Simulation summary

- Pt₃Ti₈Zn (No. 12): r2SCAN mean distance from Pt to its 8 nearest neighbours 2.729 Å, mean distance from Zn to its 8 nearest neighbours 2.723 Å